Simulation summary

* ScAlO3 [R3c]: DFT-r2SCAN hole conductivity effective mass (directional harmonic mean) 1.129 m_e, shear modulus (VRH average) 110.6 GPa, aggregate Young's modulus Y (VRH) 279.1 GPa, elastic modulus C11 404.6 GPa, elastic modulus C12 182.0 GPa, elastic modulus C13 98.24 GPa; vs experimental value: ScAlO3 (perovskite, Pnma): shear modulus 140 GPa (isotropic aggregate value)
* trigonal barium disilicide: OFR2 average DOS within approximately ±0.2 eV of the Fermi level 0.298 states/eV per atom, average Fermi velocity 5.382 10⁵ m/s
* CaMgVI6 [P312]: rev-vdW-DF2 (remark: doubtful) hole conductivity effective mass (directional harmonic mean) 2.609 m_e
* triclinic Ga2Si4O11 [P-1]: r2SCAN+D3(BJ) lowest q = 0 optical phonon frequency ν_opt (minus sign if imaginary) -144.9 cm-1